Simulation summary

formula, space group, case, functional, remark, formation energy [eV]
V4WZr, F-43m, "neutral vacancy on the W sublattice (v(W)), 24-atom cell, from the pure elements", revTPSS, doubtful: it includes the strain energy of another functional's geometry, 4.96
La6SnBi, P4/mmm, "neutral Sn-on-Bi antisite, 32-atom cell, from the pure elements", r²SCAN, -, 0.19
ordered Mg0.5Zn0.5Se0.5Te0.5, R3m, "neutral vacancy on the Zn sublattice (V(Zn)), 28-atom cell, from the pure elements", r²SCAN, -, 3.08
SiTaV, P-62m, "neutral H interstitial defect (H(i)), 27-atom cell, from the pure elements", r²SCAN, -, 0.30